amorphous InGaZnO4 cooled from the melt at 3 K/ps, O atom (neighbours Ga at 1.82 Å (which has 4 O), Ga at 1.84 Å (4 O), In at 2.23 Å (6 O); 2.35 Å from the defect) at interstitial H (charge -1; as H on metal; nearest metals Ga at 1.6 Å, Zn at 2.0 Å, Ga at 2.7 Å, Ga at 2.8 Å and Zn at 3.0 Å) | LAK ΔSCF on r2SCAN geometries (remark: not checked against measurements; a learned potential made the glass; usually not the lowest form at this charge; without the cell's charged background, about 0.2 eV higher per unit of positive charge) | O 1s core-level binding energy shift relative to the O average in the defect-free film: -0.01 eV